Calculations on Gd2Ni2O7 in Fd-3m with r²SCAN (remark: the magnetic order is undecided) yield a largest atomic moment of 6.78 μB, a magnetisation of 0.00 T and a lead of parallel spins over the best other order of -3 meV per magnetic atom. With HSE, we obtain for vanadium(II) phosphate (V3(PO4)2) in P21/c a largest atomic moment of 2.31 μB, a magnetisation of 0.00 T and a lead of parallel spins over the best other order of -39 meV per magnetic atom.